r2SCAN predicts that a (10-10)-oriented trigonal Y2ZrN3 surface [P-3m1, no. 164] (11.6 Å thick) has a work function of 3.44 eV.
r2SCAN gives a (110) film of Ba2MgAu (thickness ≈ 8 Å, indices referred to the ordered cell) a N(E) within ~0.2 eV of EF of 1.051 states/eV per atom.
r2SCAN gives a (100)-oriented orthorhombic In3P2As surface [Pmn21, no. 31] (8.4 Å thick) a calculated lowest direct band-gap energy E_dir of 1.466 eV.
HSE06 predicts that a (110)-oriented cubic YScPd2 surface [Fm-3m, no. 225] (9.5 Å thick) has a N(E) within ~0.2 eV of EF of 0.556 states/eV per atom.
mTASK gives a (110)-oriented cubic SnPo surface [F-43m, no. 216] (5.1 Å thick) a valence band maximum below the vacuum level of 4.75 eV.
HSE06 predicts that substitutional arsenic on the oxygen site in cubic perovskite strontium titanium trioxide (on 1 of 24 sublattice sites) (remark: doubtful: it includes the strain energy of another functional's geometry) has a substitutional energy of 9.63 eV.
HSE06 predicts that substitutional lithium on the silicon site (site 2 of 2) in trigonal dipalladium silicide (Pd2Si) [P31m, no. 157] (on 1 of 9 sublattice sites) (remark: doubtful) has a substitutional energy of 0.98 eV.
r2SCAN gives a (010)-oriented orthorhombic TiCo6Al5 surface [Cmmm, no. 65] (6.0 Å thick) a work function of 4.90 eV.